First-principles data

Calculations on InGa₃O₆ (R3) with GGA-PBE (remark: doubtful: it includes the strain energy of another functional's geometry) yield an energy relative to the composition-weighted average of In₂O₃ and Ga₂O₃ in their R3̄c forms of 22.11 meV atom⁻¹.